DFT results

crystal  space group  functional  remark  result
Ge2HfO8Pb  No. 65  PET-OMAD-S (machine-learned potential)  without LO-TO splitting  ω_max(Γ) 766 cm^-1
AuI2K  No. 194  MS2  doubtful: it includes the strain energy of another functional's geometry  E_form -0.78 eV atom⁻¹